Compound; Symmetry; Theory; Rigidity modulus [GPa]; Young's modulus (Y) [GPa]
defect chalcopyrite ZnGa2Se4; I-4; r2SCAN; 28; 69